Computed values

| Formula | Space group | System | Functional | Remark | Surface formation energy [J/m^2] |
|---|---|---|---|---|---|
| WRuNiSi3 | R3m | (11-20) surface, 3.9 Å film | PBEsol | - | 2.01 |
| MgCd4Te5 | R3m | (11-20) surface, 6.9 Å film | HSE06 | - | 0.28 |
| Nb2MoGa2 | P4/mbm | (101) surface, 9.3 Å film | HSE06 | doubtful: it includes the strain energy of another functional's geometry | 2.54 |
| (001) NiCuAl surface | Cmcm, #63 | 9.5 Å film | WC | doubtful: it includes the strain energy of another functional's geometry | 2.03 |
| (112̄0) LaAgSeTe surface | R3̄m, #166 | 11.8 Å film | SevenNet-0+D3(BJ) (machine-learned potential) | - | 0.67 |
| (112̄0) Ru₂CoNi₃ surface | P3m1, #156 | 5.2 Å film | PET-OMat-S (machine-learned potential) | - | 2.51 |
| (110) Ta₅Mn₄Fe surface | P4/mmm, #123 | 4.3 Å film | PBEsol | - | 2.91 |
| (100) YZn₂Ga₂ surface | P4/nmm, #129 | 8.1 Å film | HSE06 | doubtful: it includes the strain energy of another functional's geometry | 1.19 |
| (001) Rb₂CdO₂ surface | Pbcn, #60 | 6.3 Å film | SG4 | doubtful: it includes the strain energy of another functional's geometry | 0.22 |
| (112̄0) Y₂PTe surface | P6₃/mmc, #194 | 6.1 Å film | r2SCAN+SOC | doubtful: it includes the strain energy of another functional's geometry | 1.21 |
| (001) RbSrCl₃ surface | Pnma, #62 | 15.2 Å film | PET-MAD-S 1.6 (machine-learned potential) | - | 0.30 |
| In4AlP4Sb | Cm | (11-20) surface, 6.3 Å film | PBEsol | - | 0.62 |
| MgHgTe2 | P3m1 | (11-20) surface, 9.2 Å film | PET-MAD-S 1.6 (machine-learned potential) | - | 0.26 |
| (001) SrLa₄Se₅ surface | I4/mmm, #139 | 15.1 Å film | vdW-DF3-opt1 | doubtful: it includes the strain energy of another functional's geometry | 0.69 |
| LuCu2Si2 | I4/mmm | (100) surface, 5.8 Å film | PBEsol | - | 1.89 |
| TiZn3 | P63/mmc | (0001) surface, 10.7 Å film | LDA | doubtful: it includes the strain energy of another functional's geometry | 1.75 |
| (100) LaNb₂Al₄ surface | I4/mmm, #139 | 7.0 Å film | HSE03 | doubtful: it includes the strain energy of another functional's geometry | 1.65 |
| (112̄0) Rb₃HCl₂ surface | P3̄m1, #164 | 9.0 Å film | r2SCAN | - | 0.25 |
| (110) ordered LaIn₀.₅Ga₀.₅ surface | P4/mmm, #123 | 8.0 Å film | r2SCAN | - | 0.89 |
| (100) Ta₂Rh surface | I4/mcm, #140 | 12.5 Å film | PBEsol | - | 2.84 |
| (100) IrPtNi₂Al₄ surface | I4mm, #107 | 4.1 Å film | HSE06 | doubtful: it includes the strain energy of another functional's geometry | 1.86 |
| GaAl3AsSb3 | P3m1 | (11-20) surface, 4.3 Å film | PBEsol | - | 0.49 |
| (110) Ta₂VW₃ surface | P4/mmm, #123 | 4.5 Å film | HSE06 | doubtful: it includes the strain energy of another functional's geometry | 3.23 |
| (110) TaPtCuZn surface | F4̄3m, #216 | 8.7 Å film | PBEsol | - | 2.10 |